{"compound": "ZrHf₂S₂Se₄", "space_group": "C2/m", "system": "sheet, 2 layers thick", "method": "r2SCAN+D3(BJ)", "E_vac − E_CBM [eV]": 5.12}
{"compound": "CoCr₇Mo₂Sc₂", "space_group": "Pm", "system": "far configuration", "method": "AM05", "remark": "doubtful: it includes the strain energy of another functional's geometry", "defect pairing energy (negative when pairing is favourable) [eV]": -0.140}
{"compound": "Ga₂Fe₂S₅", "space_group": "P6₃/mmc", "method": "DFT-LDA", "remark": "not the ground state", "magnetization M [μB/atom]": 0.83}
{"compound": "IrN₂", "space_group": "P2₁/c", "method": "MACE-MPA-0+D3(BJ) (machine-learned potential)", "remark": "doubtful", "ΔEf [eV per atom]": 0.31}
{"compound": "MnB₂GeO₆", "space_group": "R-3", "system": "Sn substituting for B (Sn_B), on 1 of 8 sublattice sites", "method": "r²SCAN", "a [Å]": 4.742, "lattice parameter c [Å]": 15.01, "average distance from the impurity site to the 3 nearest atoms [Å]": 1.963, "volume change per atom [%]": 6.370}
{"compound": "Zn₂Ca", "space_group": "P6₃/mmc", "system": "neutral Zn vacancy (V_Zn) (6-fold site), Zn-rich environment, 36 atoms per supercell", "method": "PET-OMAD-S (machine-learned potential)", "formation energy [eV]": 1.41}
{"compound": "Sr₃As₂", "space_group": "C2/m", "system": "Sn substituting for As (Sn_As), on 1 of 14 sublattice sites", "method": "r²SCAN", "total magnetic moment per cell [μ_B]": 1, "largest local magnetic moment (spin contribution) [μ_B]": 0.347}
{"compound": "Sn₄Au₃Sr₂Ge", "space_group": "P-4m2", "system": "neutral Sn self-interstitial (Snᵢ), 30-site supercell", "method": "r²SCAN", "remark": "doubtful", "electronic density of states near the Fermi level (within about 0.4 eV) [states/eV per atom]": 0.350}
{"compound": "Ni₂Nb(1 0 0) slab", "space_group": "Cmcm", "system": "thickness t = 7.8 Å", "method": "HSEsol", "electronic density of states near the Fermi level (within about 0.2 eV) [states/eV per atom]": 0.734}
{"compound": "AgPd₂Sr₂(1 0 0) slab", "space_group": "P4/mbm", "system": "thickness t = 11.1 Å", "method": "r2SCAN+SOC", "remark": "doubtful: it includes the strain energy of another functional's geometry", "surface formation energy [J/m^2]": 0.76}
{"compound": "hexagonal NbSi₂(0001) slab", "system": "thickness t = 13.1 Å", "method": "DFT-LDA", "remark": "doubtful: it includes the strain energy of another functional's geometry", "surface formation energy [J/m^2]": 2.61}
{"compound": "InPt₂Gd", "system": "(10-10) film, ~8 Å thick, outermost Gd replaced by La", "method": "r²SCAN", "vacuum work function [eV]": 3.46}
{"compound": "SiS", "system": "neutral Si vacancy (V_Si) in a sheet, Si-rich environment, 48 atoms per supercell", "method": "DFT-LDA", "remark": "doubtful: it includes the strain energy of another functional's geometry", "formation energy [eV]": 1.27}
{"compound": "purple plague (AuAl2)", "space_group": "Fm-3m", "system": "Cu substituting for Al, 1 in 32", "method": "DFT-LDA", "remark": "doubtful", "electronic density of states near the Fermi level (within about 0.4 eV) [states/eV per atom]": 0.348}
{"compound": "BaSi", "space_group": "Pnma", "method": "MVS", "electronic density of states near the Fermi level (within about 0.2 eV) [states/eV per atom]": 0.184}
{"compound": "CoRuY₂", "space_group": "P4/mmm", "method": "r²SCAN", "remark": "doubtful: the cells may be in different spin or electronic states, so their differences needn't come from the stated change", "electronic density of states near the Fermi level (within about 0.4 eV) [states/eV per atom]": 0.615}